Computed values

alpha-quartz silica [P3221, No. 154], C-for-Si substitution next to the Si vacancy, charge -3, spin 1/2, about C1 symmetry, nucleus: O with 2 Si at 1.59 to 1.64 Å, 4.84 Å from the atom with the most spin | DFT-HSE06 (remark: HSE06, which gave the structure, may spread the hole too far) | net p-electron spin within the atom's projector augmented-wave sphere 0.011 electrons